Computed values

SrYS2 [R-3m], compare: mixture | RPBE against the same mixture | energy above the competing-phase mixture (RPBE) 41 meV atom⁻¹